Simulation summary

PBEsol predicts that ZnScInO4 (R3m, no. 160) has a theoretical smallest direct gap of 1.795 eV. PBE+D3 predicts that CdSiNSb (P3m1) (+1.5% uniaxial strain along [1-100]) has a theoretical band gap of 0.00 eV. PBE gives InSc2YN4 (P2/m, no. 10) (-0.5% [001] uniaxial strain) a hole mass (harmonic mean over directions) of 0.401 m_e, an energy relative to the unstrained cell of 0.323 meV/atom and a uniaxial stress, positive in tension of -1.489 GPa. MACE-MPA-0 (machine-learned potential) gives Mo3Fe3Sn2 (Amm2) (+2.4% uniaxial strain along [001], other dimensions held) an energy relative to the unstrained cell of 3.797 meV/atom and a uniaxial stress, positive in tension of 3.254 GPa. r²SCAN+rVV10 gives FePd3Cu3Al (P-4m2) a density of states within about 0.2 eV of the Fermi level of 0.524 states/eV per atom, a spin polarisation near the Fermi level of -55.51 % and a largest spin moment on one atom of 3.359 μB. MACE-MPA-0 (machine-learned potential) predicts that wurtzite SiGe has a volume of 21.9 Å³/atom. r²SCAN gives Ga4N3P (P-43m, no. 215) a density of 5.465 g/cm³, a mean distance to the nearest neighbour of 2.034 Å, a lattice constant a of 4.746 Å and a mean distance from the Ga site to its 4 nearest neighbours of 2.059 Å. r²SCAN predicts that Al8CuNiIr2 (C222, no. 21) has a density of states within about 0.4 eV of the Fermi level of 0.395 states/eV per atom.